GLLB-SC run on tetragonal bismuth scandate (space group P4mm), under an applied pressure of 4 GPa finished: calculated electronic band gap = 3.06 eV
HSE06@PBE run on thallium indium disulfide-II (space group R-3m), shear strain of +4.5% between the [0001] and [11-20] directions finished: calculated electronic band gap = 0.94 eV [experiment: unstrained TlInS2 (C2/c): band gap = 2.2 eV (indirect)]
r2SCAN+rVV10 run on orthorhombic Sb2B3N5 (space group Fmm2) finished: calculated electronic band gap = 0.00 eV
LDA run on Bi2Sb4Se2Te7 (space group Cm), +3% biaxial strain in the (100) plane finished: calculated electronic band gap = 0.22 eV